DFT results

Ni(111) (clean surface), ordered monolayer of the phosphonic acid C12H27O3P (R-PO(OH)2 → RPO3H* + ½ H2, R = dodecyl) / optB88-vdW on rev-vdW-DF2 geometries (remark: this kind of calculation missed its lab check) / energetically most favorable coverage on a per-molecule basis (out of 3.21, 3.85 and 4.81) 4.81 molecules/nm²
bare tetragonal SrTiO3(001), TiO2-ended, ordered monolayer of the amine C18H39N (R-NH2 → RNH2*, R = octadecyl) / rev-vdW-DF2 (remark: this kind of calculation missed its lab check) / packing density with the lower energy per molecule (3.3 vs. 4.95) 3.30 molecules/nm²